Calculated properties

## Y2TiWO8 (I-4)
r2SCANh results
magnetic moment: 0.00 μB per atom